{"formula": "TiHfCN(110)", "sg": "P4/mmm", "case": "8.9 Å slab", "xc": "DFT (PBEsol)", "remark": "doubtful: it includes the strain energy of another functional's geometry", "surface energy [J/m2]": 1.80}
{"formula": "chalcopyrite CuGaSe2", "sg": "I-42d", "case": "neutral Cu antisite on the Se site, 32-atom supercell, referenced to the pure elements", "xc": "DFT-LDA", "remark": "doubtful: it includes the strain energy of another functional's geometry", "formation energy [eV]": 3.49}
{"formula": "Li4CdP2", "sg": "R-3m", "xc": "PET-MAD-S 1.6 (machine-learned potential)", "shear modulus (Hill average) [GPa]": 23.57, "Young's modulus (Hill average) [GPa]": 57.20, "elastic constant C11 [GPa]": 75.20, "elastic constant C12 [GPa]": 8.09, "elastic constant C13 [GPa]": 6.99, "elastic constant C33 [GPa]": 109.0}
{"formula": "NiSi", "case": "(001) slab, thickness ~9 Å, Ir replacing the outermost Ni atoms", "xc": "DFT (PBE)", "density of states within about 0.2 eV of the Fermi level [states/eV per atom]": 0.415}